We ran r2SCAN on W at the (11-21)[1-100] symmetric tilt grain boundary in hcp Ru (substituting on the most open Ru site, one solute atom per 0.84 nm²) (remark: this method missed its lab check) and found that its solute binding energy relative to a substitutional site in bulk Ru, negative if bound is -0.17 eV.